Calculated properties

- ordered WSe1.5S0.5, 2D form: HSE06 calculated minimum direct band gap 2.136 eV
- Fe2Co2N (P4/mmm), (001) plane strained biaxially by -0.8%: r2SCAN magnetic moment per atom 1.8 Bohr magnetons per atom
- gahnite (zinc aluminate), -1.6% uniaxial strain parallel to [001]: MACE-MPA-0 (machine-learned potential) strain energy per atom 1.350 meV atom⁻¹, σ_uniaxial (tensile > 0) -2.732 GPa
- Ba3Bi2O6 (I4/mmm): LDA (remark: doubtful: the gap is so narrow that the bands may be inverted) electron band mass 0.60 m0
- ScInN2 (P4/mmm): r2SCAN elastic stiffness coefficient c33 316.8 GPa, elastic stiffness coefficient c44 140.6 GPa
- Ni3Si (Pm-3m), +2.4% biaxial strain in the (111) plane: PET-OMat-S (machine-learned potential) (remark: without LO-TO splitting) highest optical phonon frequency at Γ 308 cm⁻¹
- ordered CuCl0.5I0.5 (P3m1): HSE03 calculated energy band gap 1.8 eV
- monoclinic hafnium dioxide (P21/c), (001) plane strained biaxially by +2.4%: PBEsol electron band mass 1.36 m0
- SnSi5 (Imm2), pressurized to 1 GPa: PBEsol distance from Sn to its farthest first-shell neighbor 2.580 Å, volume change -1.181 %
- ordered GeS0.25Se0.75 (Pmm2): rev-vdW-DF2 lattice parameter along the a axis 3.980 Å, cell parameter along the b axis 4.016 Å, unit-cell edge length c 11.25 Å, density 5.168 g/cm³, mean nearest-neighbour distance 2.496 Å, shortest center-to-vertex distance in the Ge coordination polyhedron 2.380 Å
- CoRu3Si4 (Pm), pressurized to 6 GPa: PBE lattice parameter along the a axis 5.650 Å, cell parameter along the b axis 2.919 Å, unit-cell edge length c 6.244 Å, density 7.652 g/cm³, mean nearest-neighbour distance 2.380 Å, shortest center-to-vertex distance in the Si coordination polyhedron 2.333 Å
- CsLuSn2O6 (Amm2), pressurized to 1.5 GPa: r2SCAN calculated minimum direct band gap 2.318 eV